r²SCAN run on In7P2As4Sb (P1) finished: unit-cell parameter a = 4.320 angstrom, cell parameter along the b axis = 4.325 angstrom, unit-cell edge length c = 24.88 angstrom
r²SCAN run on Rb2TcCl6 (Fm-3m) finished: unit-cell parameter a = 9.908 angstrom